Calculated properties

Compound  Space group  Method  Remark  Formation energy [eV/atom]
rhombohedral NbTaLi2O6  R3  SCAN  doubtful: it includes the strain energy of another functional's geometry  -2.9